Computed values

Compound	Case	Functional	Remark	Result
missing oxygen atom near the interface of o-HfO2(100) on a-Al2O3	depth 4.6 Å in o-HfO2 (from interface 2), 3-fold Hf-coordinated site	DFT-HSE06	one site in one model; this method missed its lab check	(+1/0) charge transition level above the VBM of amorphous Al2O3 3.56 eV; (+1/0) charge transition level below the CBM of amorphous Al2O3 1.88 eV; Fermi energy, from the orthorhombic HfO2 VBM, at which charge states 0 and -2 are equally stable 5.31 eV; (0/-2) CTL below the CBM of orthorhombic HfO2 0.72 eV; (0/-2) charge transition level above the VBM of amorphous Al2O3 4.76 eV; (0/-2) charge transition level below the CBM of amorphous Al2O3 0.68 eV
V_O with 2 added H near the a-Al2O3/a-SiO2 interface	in the amorphous SiO2, 0.5 Å away from interface 1	TASK	one site in one model; a metastable level in HSE06; includes a wider rearrangement of the stack; the same calculation in HSE06 missed its lab check	(0/-1) charge transition level above the VBM of amorphous Al2O3 5.36 eV; (-1/-2) charge transition level above the VBM of amorphous Al2O3 3.69 eV